| crystal | symmetry | system | method | electronic density of states near the Fermi level (within about 0.2 eV) [states/eV per atom] |
|---|---|---|---|---|
| monoclinic Cu$_2$I$_3$(010) surface | Cc | 18.4 Å thick film | PBEsol | 0.858 |
| CaSc4Zn5 | P4/mmm | (110) surface, 7.1 Å film | HSE06 | 0.656 |
| Ti$_2$Nb | - | film with its surfaces parallel to the (001) planes, ca. 13 Å thick | PBEsol+SOC | 1.711 |
| orthorhombic W$_2$B$_3$(100) surface | Imm2 | 9.1 Å thick film | r2SCAN+SOC | 0.278 |